{"compound": "Ag3CrO4F", "space_group": "P-43m", "method": "r2SCAN", "stiffness coefficient c11 [GPa]": 82.5, "stiffness coefficient c12 [GPa]": 73.6, "stiffness coefficient c44 [GPa]": 7.7}